At the PBEsol level, diffusion of the W self-interstitial along the coincidence interface of tetragonal WSi2(110) with Ti-terminated TiN(111) (matched at 4:9 surface cells, rotated by 0.2°, TiN strained by 1.2% and 0.4%) (remark: the same calculation in r2SCAN missed its lab check; an idealized interface; may depend on the cell's width; the defect's lowest form includes an antisite, and might come apart) shows an energy of the defect at the boundary minus that of the same defect in bulk WSi2 of -3.91 eV.

At the r2SCAN level, diffusion of the pair of substitutional S and a vacancy on Si sites along the (211) twin boundary in C11b WSi2 (remark: not checked against measurements) shows an energy of the defect at the boundary minus that of the same defect in bulk WSi2 of -1.47 eV.